Computed values

ordered Hf0.5Ti0.5O2 (P-4m2) by GLLB-SC (remark: doubtful) → CBM effective mass 1.59 m_e
NaTlO (sodium thallium oxide) (P63mc), -0.5% (0001) biaxial strain by PBEsol → CBM effective mass 0.26 m_e
Na2LiS3 (sodium lithium sulfide) (Amm2) by PBE → CBM effective mass 0.34 m_e
silica (Ima2), -1.6% (001) biaxial strain by PBEsol → CBM effective mass 0.60 m_e [lab value: SiO2 (amorphous): electron mass = 0.5 m_e (film, tunnelling effective mass, thermally grown thin oxide, Fowler-Nordheim tunnelling)]
scandium tantalate (P-4m2) by r2SCAN (remark: doubtful) → CBM effective mass 0.72 m_e
Cs2LiVS4 (cesium lithium vanadium sulfide) (Fddd), +2.4% strain applied along the [010] axis by LDA → CBM effective mass 1.33 m_e
AsB3Sb2 (Imm2) by r2SCAN → CBM effective mass 0.30 m_e
TiBr2, sheet, on the lattice of ZrBr2 by PBEsol (remark: doubtful: the gap is so narrow that the bands may be inverted) → CBM effective mass 1.15 m_e
ordered Ge0.1Si0.9 (I-4m2) by PBE → CBM effective mass 0.27 m_e
SnPbBr4 (tin lead bromide) (P2/m), +1.8% [010]/[001] shear strain by rev-vdW-DF2 → CBM effective mass 0.39 m_e
ordered W0.5Mo0.5SSe, 2D slab by PW91 → CBM effective mass 0.44 m_e
cubic double perovskite AlO6SbSr2, +2.25% strain applied along the [110] axis by PW91 → CBM effective mass 0.27 m_e
anatase titanium dioxide (I41/amd) by PBE → CBM effective mass 0.60 m_e [lab value: electron mass = 1 m_e (anatase, smallest effective mass, slightly oxygen-deficient)]
mercury indium sulfide (I-4) by SCAN → CBM effective mass 0.18 m_e
GeO4Zr (P-4m2) by PBE → CBM effective mass 0.26 m_e
NaBiS2 (I41/amd), +1% biaxial strain in the (001) plane by PBEsol → CBM effective mass 0.15 m_e
ordered In0.5Ga0.5AlO3 (Cm) by PBE+D3 → CBM effective mass 0.28 m_e
AgBiO2 (silver bismuth oxide) (R-3m), +1% (0001) biaxial strain by PBE → CBM effective mass 0.46 m_e
ScIn2AlO6 (scandium indium aluminum oxide) (Cm), +1% (010) biaxial strain by LDA → CBM effective mass 0.32 m_e
ordered GeS0.2Te0.8 (Cm), +2.4% (001) biaxial strain by GLLB-SC → CBM effective mass 0.25 m_e
8H-silicon carbide (P63mc), uniaxial strain ∥ [0001]: -4.5%, transverse dimensions constant by r2SCAN → CBM effective mass 0.38 m_e [lab value: unstrained SiC (phase not stated): electron mass = 0.6 m_e]
ordered Cd0.5Hg0.5I2 (P-4m2) by vdW-DF → CBM effective mass 0.29 m_e
ScAgTe2 (scandium silver telluride) (R3m) by PBE → CBM effective mass 0.58 m_e
ordered BaSn0.5Ge0.5Te2, 2D slab by vdW-DF-cx → CBM effective mass 0.30 m_e
YGaAlN3 (yttrium gallium aluminum nitride) (Cm), -1.5% strain applied along the [100] axis by PBEsol → CBM effective mass 0.68 m_e
rock-salt silver bromide (Fm-3m) by PW91 → CBM effective mass 0.20 m_e [lab value: electron mass = 0.289 m_e (polaron mass, cyclotron resonance)]
ordered Sr0.5Ca0.5GaHF4 (I4/mmm), -2% (100) biaxial strain by PBEsol (remark: doubtful) → CBM effective mass 0.91 m_e
ordered GaSe0.5S0.5 (R3m), +1.12% [1-100]/[0001] shear strain by PBE+D3(BJ) → CBM effective mass 0.15 m_e
YLuSi2O7 (C2/m), -1.5% biaxial strain in the (100) plane, other dimensions held by PBEsol → CBM effective mass 0.49 m_e
ordered W0.5Mo0.5O3 (P4cc), biaxially strained by +1% in the (001) plane, cell otherwise fixed by LDA (remark: doubtful: the result may have an error that comes from the set-up or the analysis) → CBM effective mass 0.22 m_e
ordered Ga0.5In0.5CuO2 (P-3m1) by PBEsol (remark: doubtful: the gap is so narrow that the bands may be inverted) → CBM effective mass 0.44 m_e
C2HfSi (P3m1) by PBEsol → CBM effective mass 0.75 m_e